First-principles data

r²SCAN gives PmScS₃ in Pnma a mean Bader charge on promethium atoms of 1.99 e, a mean Bader charge on scandium atoms of 1.88 e and a mean Bader charge on sulfur atoms of -1.29 e. r²SCAN+U gives CaPuV₂O₈ in I4̄m2 a Pu atomic magnetic moment μ(Pu) of 3.57 μB. r²SCAN gives Pd₄AuAl in Cmmm a mean Pd Bader volume of 16.4 Å3, a mean Au Bader volume of 18.1 Å3 and a mean Al Bader volume of 7.0 Å3. r²SCAN gives Y5Pt2As in I4/mcm an imaginary part of the interband dielectric function at 0.5 eV of 58, an imaginary part of the interband dielectric function at 0.75 eV of 41, an imaginary part of the interband dielectric function at 1 eV of 33, an imaginary part of the interband dielectric function at 1.25 eV of 26, an imaginary part of the interband dielectric function at 1.5 eV of 24 and an imaginary part of the interband dielectric function at 2 eV of 13. r²SCAN predicts that La₂RhGe₃ in P6/mmm has a resistivity × MFP, worst axis of 32.0 ×10⁻¹⁶ Ω m². r²SCAN predicts that Hf₅TaRh₄ in P4/mmm has an energy width ΔE of the hyperbolic window of 0.00 eV and a mean interband ε″ (800–2500 nm) of 42. r²SCAN+SOC predicts that α-Zn2P2O7 in C2/c has a spin splitting ΔE_VB of 0.00 meV, a valence-band spin-splitting coefficient α of 0.00 eV Å, a spin-orbit-induced spin splitting in the conduction band of 0.00 meV and a spin-splitting coefficient α for conduction electrons of 0.00 eV Å. r²SCAN shifted to the HSE06 gap gives Ba2AlPaO6 in Fm-3m a n_∞ of 1.97, a high-frequency relative permittivity of 3.90, a refractive index at 589 nm of 2.00, an Abbe's number of 45, a direct optical absorption onset E_onset at 1 μm⁻¹ of 5.19 eV and a computed absorption onset energy minus bandgap of 0.06 eV. r²SCAN predicts that CaNiGa₃ in I4mm has an electric field gradient V_zz at Ca of 1.69 ×10²¹ V/m², a η_Q(Ca) of 0.00, an absolute value of eQV_zz/h at the calcium nucleus of 1.67 MHz and a max. NQR freq. (Ca) of 0.357 MHz. r²SCAN predicts that ScAuSb₂ in Cm has a stiffness coefficient c11 of 135 GPa, a stiffness coefficient c12 of 44.2 GPa, a stiffness coefficient c13 of 65.2 GPa, a stiffness coefficient c22 of 115 GPa, a stiffness coefficient c23 of 74.3 GPa and a stiffness coefficient c33 of 128 GPa. r²SCAN+rVV10 predicts that K₂Cu₂Te₅ in Cmcm has a stiffness coefficient c44 of 13.8 GPa, a stiffness coefficient c55 of 15.9 GPa and a stiffness coefficient c66 of 20.3 GPa. r²SCAN gives CuAgAl in C2/m an energy width ΔE of the hyperbolic window of 0.00 eV and a mean interband ε″ (800–2500 nm) of 18. r²SCAN+rVV10 gives KPb2InCl6 in R3 a convex hull distance ΔE_hull of 65 meV per atom, a cohesion energy of 3.25 eV per atom, a mass per unit volume of 4.23 g/cm³ and a formation enthalpy with spin-orbit coupling of -1.426 eV per atom. r²SCAN+rVV10 gives Sn₆TeSe₅ in C2/m a volume per atom of 27.6 A^3/atom. r²SCAN predicts that Ca₂PdPt₃Si₄ in P4̄m2 has a N(E_F) with SOC of 0.41 per eV per atom. r²SCAN predicts that La2PdAu3Ga4 in P-4m2 has a bulk elastic modulus of 103 GPa. r²SCAN predicts that Ti₂Ni in Fd3̄m has a reflectance trough wavelength of 630 nm and a reflectance at the dip of 52 %. r²SCAN+rVV10 predicts that Yb(O₂)F₂ in C2/m has an electron effective mass of 6.70 m₀. r²SCAN predicts that ZrTiCo in P21/m has a density of electronic states at ε_F of 0.82 per eV per atom. r²SCAN predicts that Mg₃Pt₃In in R3̄m has a 400–700 nm absorption cross section per volume of a sphere in water in the small-particle limit of 25 μm²/μm³ and a 700–1350 nm absorption cross section per volume of a sphere in water in the small-particle limit of 4.4 μm²/μm³. r²SCAN+rVV10 gives RbPmTe₂ in R3̄m a normalized first moment of the occupied Te 5p projected density of states about the VBM of -1.54 eV. r²SCAN+rVV10 gives Zr2TiTe6 in C2/m a DOS-weighted average of E − E_F over occupied Te 5p states of -2.73 eV. r²SCAN predicts that Y₃Rh₂Ge₃ in Cmcm has an ε_1 at 633 nm of 2.3 and an imaginary part of the dielectric function at 633 nm of 15. r²SCAN predicts that KBiP₄O₁₂ in P2₁ has a P–O nearest-neighbor distance of 1.48 angstrom, a Bi–O nearest-neighbor distance of 2.37 angstrom and a K–O nearest-neighbor distance of 2.74 angstrom. r²SCAN gives La₂NiPt₃As₄ in P4̄m2 a L* value of 74, a CIELAB red-green coordinate a* of 0.00, a CIELAB b* of 2 and a chroma in the CIE L*a*b* colour space of 2. r²SCAN+rVV10 gives InGaTe in P3m1 a plasma frequency ω_p of 5.20 eV, a square root of the mean-square Fermi velocity of 9.75 ×10⁵ m/s, a figure of merit ρ_0λ of 18.8 ×10⁻¹⁶ Ω m², a ħω_p,min of 4.95 eV, a largest principal value of ω_p of 5.67 eV and a product of resistivity and electron mean free path along the most favourable axis of 16.4 ×10⁻¹⁶ Ω m². r²SCAN+rVV10 shifted to the HSE06 gap predicts that Na3La2NdTe6 in C2/m has a refractive index along c* at a wavelength of 589 nm of 2.79, a n_b(589 nm) of 3.03 and an index of refraction for a-polarized light (589 nm) of 3.03. r²SCAN gives NbAs in P6₃/mmc a Nb–As nearest-neighbor distance of 2.63 angstrom. r²SCAN predicts that Ca₂Au₃Sn₂ in R3̄m has a plasma frequency ω_p of 3.70 eV, a square root of the mean-square Fermi velocity of 5.98 ×10⁵ m/s, a figure of merit ρ_0λ of 23.7 ×10⁻¹⁶ Ω m², a ħω_p,min of 3.04 eV, a largest principal value of ω_p of 3.99 eV and a product of resistivity and electron mean free path along the most favourable axis of 20.6 ×10⁻¹⁶ Ω m². r²SCAN predicts that BaAl4Sb2O12 in I4/m has an electric field gradient V_zz at Ba of 15.9 ×10²¹ V/m², a η_Q(Ba) of 0.00, an absolute value of eQV_zz/h at the barium nucleus of 90.9 MHz, a max. NQR freq. (Ba) of 45.5 MHz, an electric field gradient V_zz at Al of 0.76 ×10²¹ V/m² and a η_Q(Al) of 0.22. r²SCAN gives Sr6Lu2Al4O15 in C2 a b-axis electron effective mass of 0.42 m₀, a conduction-band effective mass at 22° from the normal to the (001) plane of 0.43 m₀ and an electron mass 2° off the [101̄] direction of 0.46 m₀. r²SCAN gives NbV₂Ga₄ in I4/mmm a mean Nb Bader volume of 16.7 Å3, a mean V Bader volume of 11.3 Å3 and a mean Ga Bader volume of 16.4 Å3.